Simulation summary

Calculations on cyclo[C(CH<sub>2</sub>CH<sub>3</sub>)(O)CCHCHCHCH]* + O* → cyclo[C(CH<sub>2</sub>CH<sub>3</sub>)(O)CCCHCHCH]* + OH* on Mo(321) with r2SCAN+rVV10//rev-vdW-DF2 (remark: the same calculation in rev-vdW-DF2 missed its lab check) yield an E<sub>act</sub> vs. separately adsorbed reactants of 1.36 eV.